Compound & Symmetry & Case & Functional & Remark & Result \\
\hline
LaIrCoSi$_2$ & I$\bar{4}$m2 & Si$_{Co}^{0}$ center, supercell of 25 atoms & HSEsol & - & D(E) averaged from about 0.4 eV below to about 0.4 eV above E$_F$ 0.306 states/eV per atom \\
Ni$_2$AuSn$_4$(10$\bar{1}$1) surface & R$\bar{3}$m & film thickness 7.2 Å & r2SCAN+rVV10 & - & E$_{surf}$ 1.02 J/m² \\
WPt$_3$Cu$_2$(101) surface & P4/mmm & film thickness 10.7 Å & r2SCAN meta-GGA & - & workfunction 4.99 eV \\
CaY$_3$Zr$_2$N$_6$(100) surface & C2/m & film thickness 14.2 Å & PET-OMAD-S (machine-learned potential) & - & E$_{surf}$ 1.27 J/m² \\
Ca$_2$CoCuN$_2$ & Pmmm & Ni$_{Co}$ center, site fraction 1/4 & r2SCAN meta-GGA & - & substitution energy E$_{sub}$ -0.06 eV \\
Ca3PdGa3Sn2 & P-62m & - & r2SCAN meta-GGA & - & unit-cell edge length a 7.259 Å; unit-cell edge length c 4.492 Å; ρ$_{calc}$ 5.454 g/cm3; average nearest-neighbor distance 2.857 Å; average distance from Pd to its 9 nearest neighbors 2.826 Å \\
ScHfZrZn$_3$ & I4/mmm & - & r2SCAN+SOC & doubtful: it includes the strain energy of another functional's geometry & mixing enthalpy with respect to P4/mmm ScZr$_2$Zn$_3$ and P4/mmm ScHf$_2$Zn$_3$ 0.924 meV atom⁻¹ \\
Ag$_6$GaAl & P4/mmm & O$_{i}^{0}$ center, 32-atom simulation cell, with respect to the elemental phases & r2SCAN+D3(BJ)-ATM & doubtful & ΔE$_f$ -1.57 eV \\
Ge$_8$SSe$_6$Te & P1 & - & HSE06 hybrid DFT & - & calculated maximum bandgap in the neighbourhood of the Fermi energy 0.559 eV; calculated occupied-unoccupied gap 0.559 eV \\
Hf$_2$CSb & P6$_3$/mmc & Hf$_{Sb}^{0}$ center, 32-atom simulation cell, with respect to the elemental phases & HSE06 hybrid DFT & doubtful: it includes the strain energy of another functional's geometry & ΔE$_f$ 2.59 eV \\
Ca$_2$ZrO$_4$ & Pbam & P$_{O}$ center (5-fold site), site fraction 1/16 & BEEF-vdW & - & substitution energy E$_{sub}$ 7.61 eV \\
ZrIBr$_2$ & Amm2 & Te$_{I}$ center, site fraction 1/8 & MS1 & - & calculated occupied-unoccupied gap 0.000 eV \\
Ba2TeH2 & I4/mmm & - & PET-OMAD-S (machine-learned potential) & - & lowest zone-centre optic mode frequency (negative when imaginary) 72.70 cm⁻¹ \\
LaRuGe(100) surface & P4/nmm & film thickness 4.3 Å & GGA-PBEsol & - & D(E) averaged from about 0.2 eV below to about 0.2 eV above E$_F$ 0.987 states/eV per atom \\
ScBiS2 & C2/c & - & GGA-PBEsol & - & formation energy -1.29 eV per atom \\
NiSnSb$_2$(11$\bar{2}$0) surface & P3m1 & film thickness 8.2 Å & GGA-PBEsol & - & workfunction 4.22 eV \\
manganese mononitride & I4/mmm & B$_{N}$ center, site fraction 1/16 & optB88-vdW & - & D(E) averaged from about 0.4 eV below to about 0.4 eV above E$_F$ 0.637 states/eV per atom; spin polarization ratio near the Fermi energy -4.13 %; net spin magnetization integrated over the cell 0.747 μ_B; largest on-site spin moment 2.888 μ_B \\
Ba$_2$Sc$_2$Au$_2$TeSe$_5$ & Pm & - & r2SCAN meta-GGA & - & electron band mass 0.55 m₀ \\
CaZnAl & C2/m & O$_{i}^{0}$ center, 36-atom simulation cell, with respect to the elemental phases & vdW-DF2 & doubtful: it includes the strain energy of another functional's geometry & ΔE$_f$ -4.50 eV \\
Mo9PtNiCu & P4mm & - & r2SCAN meta-GGA & - & D(E) averaged from about 0.4 eV below to about 0.4 eV above E$_F$ 0.732 states/eV per atom \\
Ni$_3$Ag$_5$ & Cmmm & - & GGA-PBEsol & - & bulk modulus B 146 GPa \\
Cd$_2$Hg$_2$Se$_3$Te & P3m1 & Hg$_{Cd}^{0}$ center (next to 1 Se and 3 Te), 32-atom simulation cell, with respect to the elemental phases & HSE06 hybrid DFT & doubtful: it includes the strain energy of another functional's geometry & ΔE$_f$ 0.75 eV \\
TaPt$_{14}$Cu & P4/mmm & Al$_{Pt}$ center (site 5 of 5), 7.14% Al doping & HSE06 hybrid DFT & - & D(E) averaged from about 0.4 eV below to about 0.4 eV above E$_F$ 0.563 states/eV per atom \\
perovskite rubidium calcium hydride & - & - & r2SCAN meta-GGA & - & electron band mass 0.51 m₀ \\